Calculated properties

Crystal & Space group & Case & Method & VBM depth below vacuum [eV] & expt. \\
\hline
rhombohedral Al$_{2}$AsSb (11$\bar{2}$0) & R3m & 12.6 Å slab & HSE06 hybrid DFT & 5.4 & - \\
rock-salt sodium chloride (110) & - & 16.1 Å slab & HSE06@PBE & 7.3 & NaCl (Fm-3m): ionisation energy = 9 eV \\
(11$\bar{2}$0)-oriented trigonal SSeSn$_{3}$Te surface & P3m1 & 4.2 Å thick layer & HSE06 hybrid DFT & 5.1 & - \\
B1 yttrium nitride (110) & - & 3.4 Å slab & DFT-LDA & 3.0 & - \\